Calculated properties

## Co3 In16 Y4 (space group #123)
r2SCAN results
Y-4d N(EF) per eV per Y atom: 0.29
Co-3d N(EF) per eV per Co atom: 0.52
In-5s N(EF) per eV per In atom: 0.026
In-5p N(EF) per eV per In atom: 0.13

## Cu8 Ni4 Y1 (space group #139)
r2SCAN results
Y-4d N(EF) per eV per Y atom: 0.41
Ni-3d N(EF) per eV per Ni atom: 0.75
Cu-3d N(EF) per eV per Cu atom: 0.12

## Y3Zn (space group Immm)
r2SCAN results
Y-4d N(EF) per eV per Y atom: 1.06
Zn-3d N(EF) per eV per Zn atom: 0.018

## Ni1 Ru2 Sc4 Zn1 (space group #166)
r2SCAN results
Sc-3d N(EF) per eV per Sc atom: 0.50
Ni-3d N(EF) per eV per Ni atom: 0.29
Ru-4d N(EF) per eV per Ru atom: 0.35
Zn-3d N(EF) per eV per Zn atom: 0.021

## ScNbSnC (space group P63mc)
r2SCAN results
Sc-3d N(EF) per eV per Sc atom: 0.45
Nb-4d N(EF) per eV per Nb atom: 0.76
Sn-5s N(EF) per eV per Sn atom: 0.032
Sn-5p N(EF) per eV per Sn atom: 0.23
C-2p N(EF) per eV per C atom: 0.091

## NbO (space group Pm-3m)
r2SCAN results
Nb-4d N(EF) per eV per Nb atom: 0.61
O-2p N(EF) per eV per O atom: 0.033

## IrPtB (space group P21/m)
r2SCAN results
Ir-5d N(EF) per eV per Ir atom: 0.60
Pt-5d N(EF) per eV per Pt atom: 0.39
B-2p N(EF) per eV per B atom: 0.097

## Ni2HfSi (space group P63/mmc)
r2SCAN results
Ni-3d N(EF) per eV per Ni atom: 0.67
Hf-5d N(EF) per eV per Hf atom: 0.76
Si-3p N(EF) per eV per Si atom: 0.42